First-principles data

LAK on r2SCAN geometries gives a Ga atom (bonded to 5 O; 3.12 Å from the defect) at interstitial H (charge -1; as a hydroxyl; nearest metals In at 2.6 Å, In at 2.7 Å, Ga at 2.8 Å, In at 2.8 Å and In at 3.0 Å) in a-InGaZnO$_4$ cooled at a rate of 270 × 10¹² K/s (remark: such values missed their lab check; a learned potential made the glass; metals trap two of the electrons, and in HSE06 such forms are almost never as stable as charge +1; includes a lasting rearrangement of the glass) a quadrupole coupling C_Q of ⁷¹Ga of -17.2 MHz.